First-principles data

Na₂BeSiO₄ (Pc); GGA-PBEsol; formation energy per atom -2.52 eV/atom